First-principles data

At the r²SCAN+rVV10//rev-vdW-DF2 level, the reaction Mo(PhMe)2(g) + 28/3 O3(g) → Mo(s) + 14 CO2(g) + 8 H2(g) (remark: this method missed its lab check, putting depositions too far uphill) shows an electronic energy change of the reaction, ΔE of -70.94 eV, a reaction Gibbs energy at 200 °C with all gaseous species at partial pressures of 1 bar of -79.00 eV, a reaction Gibbs energy at 300 °C with all gaseous species at partial pressures of 1 bar of -80.48 eV and a reaction Gibbs energy at 400 °C with all gaseous species at partial pressures of 1 bar of -81.97 eV. At the r²SCAN+rVV10//rev-vdW-DF2 level, deposition of solid Ru from gaseous RuO4 and N2H4 by RuO4 + 2 N2H4 → Ru + 2 N2 + 4 H2O, with all other species gaseous (remark: this method missed its lab check, putting depositions too far uphill) shows an electronic energy change of the reaction, ΔE of -7.31 eV, a reaction Gibbs energy at 200 °C with all gaseous species at partial pressures of 1 bar of -9.68 eV, a reaction Gibbs energy at 300 °C with all gaseous species at partial pressures of 1 bar of -10.13 eV and a reaction Gibbs energy at 400 °C with all gaseous species at partial pressures of 1 bar of -10.57 eV.